Computed values

compound & space group & case & method & remark & result \\
\hline
rhombohedral TiBi2FeO6 & R3 & point defect V_Bi⁰ (site 1 of 2), 30 atoms per supercell, pure elements as reference & DFT-r2SCAN & - & E_form -0.1 eV \\
tetragonal Y3AgZn2 (110) & P4/mmm & thickness t = 10.0 Å & DFT-HSE06 & doubtful: it includes the strain energy of another functional's geometry & E_surf 1.1 J/m^2 \\
monoclinic AgCu4Zn8 & C2/m & point defect V_Zn⁰ (site 3 of 4), 26-site supercell & r2SCAN+D4 & - & DOS near EF (about ±0.4 eV) 0.260 states/eV per atom \\
orthorhombic Ba3Al2GeSi (010) & Imm2 & thickness t = 12.5 Å & HISS & - & theoretical bandgap 0.0 eV \\
hexagonal Rb2NaP & P6_3/mmc & point defect V_Na⁰, 32-site supercell & DFT-PBEsol & - & net spin magnetic moment per cell 1 μ_B; max. atomic spin moment ms 0.233 μ_B \\
ScO2 & C2/m & (010) surface, 8.4 Å film & DFT-HSE06 & - & theoretical direct gap Eg,dir 4.163 eV \\
Rb2K2Cd2SnSi & Amm2 & - & PET-OMat-S (machine-learned potential) & - & shear sound speed (polycrystalline) 1.415 km s⁻¹; θD^el 138.7 K \\
monoclinic Ni2PtF8 (001) & C2/m & thickness t = 8.3 Å & HISS & not the ground state & theoretical bandgap 5.4 eV \\
PtAu3 & I4/mmm & (100) surface, 6.2 Å film & DFT-HSE06 & - & DOS near EF (about ±0.2 eV) 0.255 states/eV per atom \\
monoclinic PtTa2Se6 & C2/m & nanosheet, 1 layer thick & r2SCAN+rVV10 & doubtful & electron work function 5.2 eV \\
orthorhombic Ir5RhAl6 (010) & Cmmm & thickness t = 6.3 Å & HISS & doubtful & electron work function 5.0 eV \\
CdZn3O4 & I-42m & Ga substituting for Cd, 1 in 4 & r2SCAN+SOC & - & substitution energy -1.3 eV \\